Simulation summary

Formula	Symmetry	System	Theory	Result
LuGeO3	No. 92	-	hybrid DFT (HSE06)	computed band gap 4.92 eV
Ir2Hf7Te2	No. 44	-	DFT (r2SCAN)	net magnetic moment 0.00 μB per atom
W6La4O23F	No. 7	-	hybrid DFT (HSE06)	formation energy -2.69 eV per atom
Pu2Ba2KO6F	No. 36	-	hybrid DFT (HSE06)	computed least direct gap 2.65 eV; computed band gap with spin-orbit coupling 2.56 eV
HfSn	Cmcm	-	DFT (r2SCAN)	density 10.93 g/cm³; cohesive energy 5.06 eV/atom; states at Fermi level 0.436 per eV per atom
Sr2Sc2O5	Cmcm	-	PBE0	computed band gap 5.54 eV
β-MoGe2	I4/mmm	(110) surface, slab: large	DFT (r2SCAN)	adsorption energy of C by r2SCAN 2.79 eV; adsorption energy of O by r2SCAN -0.56 eV; adsorption energy of C less that of O by r2SCAN 3.34 eV
Sc3KO5	No. 63	(110) surface	r2SCAN+rVV10	surface energy 1.29 J/m²